Calculated properties

Formula	Symmetry	System	Method	Remark	Result	measured
HfTeHI	R3m	neutral I vacancy, 28-atom cell	HSE06+D3(BJ)	-	calculated maximum gap around the Fermi energy 0.790 eV; calculated energy separation between the highest filled and lowest empty states 0.134 eV; M$_{tot}$ per cell 0.998 μ_B; largest single-site spin moment (m$_{max}$) 0.118 μ_B	-
orthorhombic Mg$_{2}$Pd$_{3}$Pt	Cmmm	-	PET-OMAD-S (machine-learned potential)	-	average volume per atom 15.2 Å3/atom	-
Sb2Se2Te	R3m	P substituting for Se (6-fold site), 1 in 14	r2SCAN+D3(BJ)-ATM	-	ΔE$_{sub}$ 1.26 eV	-
tetragonal HfN$_{4}$Ti$_{2}$Zr	P4mm	(110) surface, film thickness 6.6 Å	MS-B86bl	-	electron work function 2.11 eV	-
Zr4CoAg	No. 124	-	MACE-MPA-0 (machine-learned potential)	-	formation energy from the elements -0.15 eV per atom	-
monoclinic Ge$_{4}$La$_{3}$Pd$_{4}$	C2/m	bismuth atom occupying a germanium lattice site (Bi$_{Ge}$) (5-fold site), 1 in every 12 substituted	HSE06	-	near-Fermi-level density of states (DOS, window half-width ≈ 0.4 eV) 0.486 states/eV per atom	-
rhombohedral Ga$_{4}$NiPd$_{3}$	R3	-	MS0	-	formation energy from the elements -0.65 eV per atom	-
trigonal AlCu$_{2}$Ni$_{3}$	P-3m1	(0001) surface, film thickness 6.2 Å	r2SCAN	-	average nearest-neighbor distance ⟨d$_{NN}$⟩ 2.475 Å; height difference between the highest and lowest nuclei in the film 4.412 Å; shortest interatomic distance d$_{min}$ 2.468 Å	-
Sc4HfNi5	P4/mmm	-	PBEsol	-	average volume per atom 15.4 Å3/atom	-
HfSn3S5Se3	Pm	sheet, 2 layers	optB88-vdW	-	ionisation energy 6.28 eV	-
MgAgCu2	I-4m2	(100) surface, 9.6 Å film	r2SCAN	-	electron work function 3.95 eV	-
BaPdP	P63/mmc	-	MACE-MPA-0 (machine-learned potential)	-	shear modulus (VRH average) 27.38 GPa; polycrystalline Young's modulus (Hill) 72.27 GPa; elastic stiffness constant C$_{11}$ 118.5 GPa; elastic stiffness constant C$_{12}$ 63.31 GPa; elastic stiffness constant C$_{13}$ 40.23 GPa; elastic stiffness constant C$_{33}$ 90.08 GPa	-
hexagonal In$_{4}$Ni$_{2}$Sc$_{3}$	P-6	lead atom occupying an indium lattice site (Pb$_{In}$) (11-fold site), 1 in every 12 substituted	PBEsol	-	near-Fermi-level density of states (DOS, window half-width ≈ 0.4 eV) 0.422 states/eV per atom	-
tetragonal CaCl$_{3}$Rb	P4/mbm	-	PET-OMat-S (machine-learned potential)	-	average volume per atom 31.2 Å3/atom	-
monoclinic CaF$_{5}$V	C2/c	chlorine atom occupying a fluorine lattice site (Cl$_{F}$) (site 3 of 3), 1 in every 20 substituted	SCAN	-	M$_{tot}$ per cell 8 μ_B; largest single-site spin moment (m$_{max}$) 1.826 μ_B	-
monoclinic Ge$_{3}$Si$_{5}$Sn$_{4}$	Pm	neutral silicon interstitial (Si$_{i}$), relative to the pure elements, supercell of 24 atoms	optB88-vdW	doubtful: it includes the strain energy of another functional's geometry	formation enthalpy 3.05 eV	-
YSb4Te7	P-3m1	Mn substituting for Sb (6-fold site), 1 in 12	PBEsol+DMFT	-	highest long-lived on-site d-electron moment in the paramagnetic (PM) phase 4.230 μ_B; highest instantaneous on-site magnetic moment of the d electrons 4.285 μ_B	-
trigonal Br$_{6}$Li$_{2}$Pt	P-31m	-	LDA	-	calculated E$_{g}$ (direct) 1.727 eV	-
tetragonal CoNi$_{5}$Pd	I4mm	neutral palladium antisite on the nickel site (Pd$_{Ni}$) (site 5 of 5), relative to the pure elements, supercell of 35 atoms	r2SCAN	-	formation enthalpy 0.14 eV	-
orthorhombic AuCs$_{2}$O$_{4}$Pd	Amm2	neutral cesium interstitial (Cs$_{i}$), 32-atom host supercell	r2SCAN	-	near-Fermi-level density of states (DOS, window half-width ≈ 0.4 eV) 0.517 states/eV per atom	-
Zr4Sb2AsP	P-3m1	(11-20) surface, 3.8 Å film	SOGGA	doubtful: it includes the strain energy of another functional's geometry	γ$_{surf}$ 1.41 J m⁻²	-
In4AlN5	Cm	-	HSE06	-	shortest interatomic distance d$_{min}$ 1.894 Å	-
Ni3Al	Pmmn	-	EAM (force field)	-	average volume per atom 11.0 Å3/atom	-
NiSi$_{2}$	-	(311) surface slab, roughly 15 angstroms thick	LDA	-	near-Fermi-level density of states (DOS, window half-width ≈ 0.2 eV) 0.209 states/eV per atom	-
monoclinic Ge$_{3}$Se$_{4}$Sn$_{3}$Te$_{2}$	Cm	iodine atom occupying a tellurium lattice site (I$_{Te}$) (next to 4 Ge and 2 Sn), 1 in every 6 substituted	HSE06	-	calculated maximum gap around the Fermi energy 0.391 eV; calculated energy separation between the highest filled and lowest empty states 0.000 eV	-
BaThP2O8	C2/c	neutral Th-on-Ba antisite, 48-atom cell	mTASK	-	M$_{tot}$ per cell 2 μ_B; largest single-site spin moment (m$_{max}$) 1.160 μ_B	-
M'-type LuO$_{4}$Ta	-	palladium atom occupying a lutetium lattice site (Pd$_{Lu}$), 1 in every 4 substituted	BEEF-vdW	-	M$_{tot}$ per cell 1 μ_B; largest single-site spin moment (m$_{max}$) 0.575 μ_B	-
hexagonal Al$_{2}$CGa	P6$_{3}$/mmc	(10-10) surface, film thickness 13.2 Å	HSE06	-	calculated band-gap energy 0.00 eV	-
trigonal Hf$_{3}$S$_{4}$Se$_{2}$	P31m	two-dimensional structure, 2-layer	rVV10	-	cleavage energy E$_{cl}$ 0.39 J m⁻²	-
triclinic S$_{2}$SbTl	-	-	sX-LDA	-	calculated band-gap energy 1.74 eV	band gap = 1.54 eV (300 K, indirect, electroabsorption)
rhombohedral Br$_{2}$CsTl	R-3m	chlorine atom occupying a bromine lattice site (Cl$_{Br}$), 1 in every 14 substituted	HSE06	-	calculated maximum gap around the Fermi energy 4.161 eV; calculated energy separation between the highest filled and lowest empty states 4.161 eV	-
BeCdSe2	I-42d	-	vdW-DF-cx	doubtful: it includes the strain energy of another functional's geometry	formation energy from the elements -0.66 eV per atom	-